When the (210) surface plane of Li2Si (space group Pnma) is calculated with r²SCAN (remark: perhaps lowered by a distortion), the surface energy is 0.45 J/m2.

When the (001) surface of Nb2MoSe (space group P4/nmm) is calculated with GGA-PBEsol, the surface energy is 0.09 J/m2.

When the (010) surface plane of RbKPdP2 (space group Cmcm) is calculated with r2SCAN+rVV10, the surface energy is 0.39 J/m2.

When the (10-11) surface plane of GaSiPN4 (space group R-3) is calculated with r²SCAN, the surface energy is 2.44 J/m2.

We ran r²SCAN on the (100) surface plane of Li2Pd2H3 (space group Cmmm) (remark: perhaps lowered by a distortion) and found that its surface energy is 0.78 J/m2.

We ran r²SCAN on the (100) surface plane of SnGe2N2 (space group Cmc21) and found that its surface energy is 0.89 J/m2.

When the (100) surface plane of CsZnInAs2 (space group Pnma) is calculated with r2SCAN+rVV10, the surface energy is 0.49 J/m2.

When the (010) surface plane of CsBaVO4 (space group P212121) is calculated with r²SCAN, the surface energy is 0.47 J/m2.

When the (11-20) surface plane of Be2AlPSe2 (space group P63mc) is calculated with r²SCAN, the surface energy is 0.61 J/m2.

When the (1-11) surface plane of CsGe2Br5 (space group P1) is calculated with r2SCAN+rVV10, the surface energy is 0.24 J/m2.

When the (110) surface plane of Ir2GeTe (space group Pmc21) is calculated with r2SCAN+rVV10, the surface energy is 0.94 J/m2.

When InP (F-43m) is measured, the surface energy is 0.86 J/m² (single crystal, (110) face, indentation bend fracture). When the (331) surface plane of zinc-blende InP (space group F-43m) is calculated with r2SCAN+rVV10 (remark: may be polar), the surface energy is 1.11 J/m2.